First-principles data

HSE06 on r2SCAN geometries run on low-density non-crystalline InGaZnO4 (mass density 5.24 g/cm³), In atom (bonded to 6 O; 3.83 Å from the defect) at an O vacancy (charge 0; the missing O was bonded to 2 In, 1 Ga and 1 Zn; nearest metals Ga at 1.6 Å, Zn at 1.7 Å, In at 2.5 Å, In at 3.2 Å and Ga at 3.8 Å) (remark: such values missed their lab check, which had only other elements; a learned potential made the glass) finished: quadrupole coupling C_Q of ¹¹⁵In = 256 MHz